- Y6Bi5Te (space group C2/m): HSE06 calculated bandgap 0.00 eV
- Mo5Ta2 (space group I4/mmm), (001) slab, 11.1 Å film: PBEsol calculated bandgap 0.00 eV